With rev-vdW-DF2, we obtain for a van der Waals heterobilayer of ZnBr₂ (CdI₂ structure) on SnSe₂, antiparallel, in AbC AcB stacking (stacking listed bottom to top, anions in uppercase, layers strained to a common in-plane lattice constant) (remark: not checked against measurements) a valence band maximum relative to the vacuum above of -5.936 eV and a conduction band minimum relative to the vacuum above of -5.260 eV.

Calculations on an α-In2Se3-type monolayer of AlGaS2Se (S-Al-Se-Ga-S from the bottom) (the polar form is the one with its fourfold metal below, in the reversed form with its fourfold metal above, on the polar form's lattice) with r2SCAN (remark: not checked against measurements) yield a valence band maximum relative to the vacuum above of -5.200 eV and a conduction band minimum relative to the vacuum above of -3.528 eV.

With HSE06 on r²SCAN+rVV10 geometries, we obtain for the AbC AbC stacking configuration of the parallel CdCl₂-on-ZrSe₂ bilayer (stacking listed bottom to top, anions in uppercase, layers strained to a common in-plane lattice constant) (remark: not checked against measurements) a valence band maximum relative to the vacuum above (at Γ) of -6.159 eV, a share of the valence band maximum on layer 1 from the bottom of 100 %, a share of the valence band maximum on layer 2 from the bottom of 0.00 %, a conduction band minimum relative to the vacuum above (at M) of -4.940 eV, a share of the conduction band minimum on layer 1 from the bottom of 100 % and a share of the conduction band minimum on layer 2 from the bottom of 0.00 %.

Calculations on an AlInSe₂Te monolayer of the α-In₂Se₃ structure type, stacked Se-Al-Te-In-Se upward from the bottom (relaxation started from the polar configuration with the tetrahedral metal site below the octahedral one) with PBEsol (remark: not checked against measurements; rough, as the gap is nearly or fully closed; the polar form is unstable; another form is lower than the polar one) yield a valence band maximum relative to the vacuum above of -5.305 eV and a conduction band minimum relative to the vacuum above of -5.305 eV.

Calculations on ZrSSe (S/Zr/Se, bottom to top) atop monolayer HfSe₂, AbC BaC stacking (stacking listed bottom to top, anions in uppercase, layers strained to a common in-plane lattice constant) with optB86b-vdW (remark: not checked against measurements) yield a valence band maximum relative to the vacuum above of -5.685 eV and a conduction band minimum relative to the vacuum above of -5.333 eV.

Calculations on a bilayer of H-WSeTe (Se-W-Te from the bottom) on H-WSeTe (Te-W-Se from the bottom) in AbA BaB stacking (sites lettered from the bottom, anions in capitals) with optB86b-vdW (remark: not checked against measurements) yield a valence band maximum relative to the vacuum above of -4.334 eV and a conduction band minimum relative to the vacuum above of -3.466 eV.

With HSE06 on r²SCAN+rVV10 geometries, we obtain for an ordered monolayer of NbOI₂-type NbOClI with alternating Cl and I bridges whose metals pair up across Cl (structure relaxed starting from a polar configuration) (remark: not checked against measurements) a valence band maximum relative to the vacuum above (at Γ) of -6.456 eV and a conduction band minimum relative to the vacuum above (at Y) of -4.768 eV.

With rev-vdW-DF2, we obtain for single-layer GaSe-structured AlSe atop a polar single layer of α-In₂Se₃-structured Ga₂Se₃ (polarization away from AlSe (GaSe prototype), AlSe on the sixfold surface of the polar layer, 1×1 on 1×1 supercells, polar layer strained to fit) (remark: not checked against measurements) a valence band maximum relative to the vacuum above of -5.882 eV and a conduction band minimum relative to the vacuum above of -4.933 eV.

Calculations on a 4-layer stack of GaS in AbbA BaaB AccA CaaC stacking (sites lettered from the bottom, anions in capitals) with rev-vdW-DF2 (remark: not checked against measurements) yield a valence band maximum relative to the vacuum above of -5.935 eV and a conduction band minimum relative to the vacuum above of -4.179 eV.

With LDA, we obtain for α-In₂Se₃-structured bilayer In₂S₃ with cation coordination 4-6-6-4 and site sequence AbBcA BaCcB from bottom to top (vertical pressure Pz = 8 GPa, site labels in bottom-up order, uppercase anions) (remark: not checked against measurements; a layer's own planes slip at some shifts, so it may keep its form only by symmetry) a valence band maximum relative to the vacuum above of -4.881 eV and a conduction band minimum relative to the vacuum above of -4.510 eV.

With r²SCAN+rVV10, we obtain for monolayer HfSSe on monolayer ZrS₂, S-Hf-Se from the bottom, in AbC AbC stacking (stacking listed bottom to top, anions in uppercase, layers strained to a common in-plane lattice constant) (remark: not checked against measurements) a valence band maximum relative to the vacuum above (at Γ) of -6.149 eV, a share of the valence band maximum on layer 1 from the bottom of 0.00 %, a share of the valence band maximum on layer 2 from the bottom of 100 %, a conduction band minimum relative to the vacuum above (at M) of -5.306 eV, a share of the conduction band minimum on layer 1 from the bottom of 98 % and a share of the conduction band minimum on layer 2 from the bottom of 2 %.

With optB86b-vdW, we obtain for a ZrS₂/CuGaP₂Se₆ heterostructure (monolayer on polar monolayer) ((√3×√3)R30° on (1×1), polar layer strained to fit, with ZrS₂ on its Cu-free face and its dipole pointing away from that face) (remark: not checked against measurements) a valence band maximum relative to the vacuum above of -5.938 eV and a conduction band minimum relative to the vacuum above of -5.467 eV.